We ran ωB97M-V//ωB97X-D3(BJ) on the gas-phase dissociation Cu(dmap)2⁻ (rearranged) → Cu(dmap) + dmap⁻ (dmap: 1-dimethylamino-2-propoxo) (remark: not checked against measurements) and found that its dissociation energy at 0 K is 2.84 eV. We ran ωB97M-V//ωB97X-D3(BJ) on the gas-phase dissociation TeH(SMe)⁻ → TeH⁻ + SMe (remark: not checked against measurements) and found that its dissociation energy at 0 K is 0.86 eV.